Simulation summary

compound; symmetry; system; functional; remark; result
Cr4Ru; I4/m; -; PBEsol+DMFT; -; "largest long-lived d-shell local moment in the paramagnetic state 0.220 μB; largest instantaneous d-electron local moment 1.966 μB; effective mass enhancement 1.281"
NiAlP; F-43m; (110) surface, 11.5 Å film; DFT (PBEsol); -; density of electronic states g(E) within roughly 0.2 eV on either side of the Fermi level 0.206 states/eV per atom
Nb2Mo5W; Immm; -; DFT (r2SCAN); -; "density of electronic states g(E) within roughly 0.4 eV on either side of the Fermi level 0.477 states/eV per atom; enthalpy of mixing ΔH_mix from the Immm end members NbMo3 and NbW3 5.585 meV per atom"
triclinic HfNbTa2C4; P-1; -; DFT-LDA; -; density of electronic states g(E) within roughly 0.4 eV on either side of the Fermi level 0.310 states/eV per atom
ScInSe2; R3m; P substituting for Se (site 2 of 2), 1 in 14; hybrid DFT (HSE06); doubtful: it includes the strain energy of another functional's geometry; energy of substitution 1.82 eV
IrCo4Al5; Cmmm; (010) surface, 10.1 Å film; hybrid DFT (HSE06); -; density of electronic states g(E) within roughly 0.2 eV on either side of the Fermi level 0.283 states/eV per atom
BaPtMnGa; Cm; -; PBEsol+DMFT; -; "largest long-lived d-shell local moment in the paramagnetic state 3.618 μB; largest instantaneous d-electron local moment 3.732 μB"
rock-salt ScS; -; substitutional selenium on the sulfur site, 1-in-16 replacement; r2SCAN+SOC; -; density of electronic states g(E) within roughly 0.4 eV on either side of the Fermi level 0.541 states/eV per atom